Computed values

Co3Cu4 (Imm2, #44) | MEAM (force field) | bulk elastic modulus: 165 GPa
Mg2ZnHgTe4 (Pm) | PET-OMAD-S+D3(BJ) (machine-learned potential) | bulk elastic modulus: 43 GPa
rock-salt LuS (Fm-3m) | DFT (PBEsol) | bulk elastic modulus: 113 GPa
AgAlCdS4Zn (I-4, #82) | DFT (PBEsol) | bulk elastic modulus: 72 GPa
CaGa2P4Sr2 (P1, #1) | MACE-MPA-0+D3(BJ) (machine-learned potential) | bulk elastic modulus: 58 GPa
Sr2LaYO8 (Cm) | SevenNet-l3i5 (machine-learned potential) | bulk elastic modulus: 62 GPa
Cs2PbF6 (P-3m1) | DFT (PBEsol) | bulk elastic modulus: 22 GPa
Ir5Ti (Cmmm, #65) | DFT (PBEsol) | bulk elastic modulus: 343 GPa
GaRhRuZr (F-43m, #216) | DFT (PBEsol) | bulk elastic modulus: 210 GPa
As3Cs2PRu4 (Amm2, #38) | SevenNet-0 (machine-learned potential) | bulk elastic modulus: 39 GPa
Nb5Sn (Cmmm, #65) | MACE-MPA-0 (machine-learned potential) | bulk elastic modulus: 179 GPa
As4BeMgPb2 (I-4, #82) | PET-MAD-S 1.6 (machine-learned potential) | bulk elastic modulus: 53 GPa
Bi6LaY5 (C2/m, #12) | DFT (PBEsol) | bulk elastic modulus: 58 GPa
NbPt3Ti2 (Imma, #74) | PET-OMat-S (machine-learned potential) | bulk elastic modulus: 197 GPa
CaYSn2 (P4/mmm) | BLYP | bulk elastic modulus: 42 GPa
Al2Cu2SSe2Te (P1, #1) | r2SCAN meta-GGA | bulk elastic modulus: 70 GPa
Ge6Sn3SiC6 (Pm) | PET-OMat-S+D3(BJ) (machine-learned potential) | bulk elastic modulus: 119 GPa
rutile HfO2 (P42/mnm) | r2SCAN meta-GGA (remark: doubtful: two programs disagree under PBEsol) | bulk elastic modulus: 227 GPa; vs observed: HfO2 (PbCl2 type, Pnma): bulk modulus 340 GPa
Ta2NbO6 (P42/mnm) | MACE-MPA-0 (machine-learned potential) | bulk elastic modulus: 224 GPa
CrMo4 (I4/m, #87) | PET-OMat-S (machine-learned potential) | bulk elastic modulus: 240 GPa
CaMg8Rh4 (I4/mmm, #139) | HSE06 hybrid DFT | bulk elastic modulus: 77 GPa
Ag6Co2Ti3Zr5 (I4mm, #107) | MACE-MPA-0 (machine-learned potential) | bulk elastic modulus: 104 GPa
Cr2HfN4Zr (R3m, #160) | MACE-MPA-0 (machine-learned potential) | bulk elastic modulus: 225 GPa
Ag2AlCuSc4 (R-3m, #166) | PET-OMat-S (machine-learned potential) | bulk elastic modulus: 80 GPa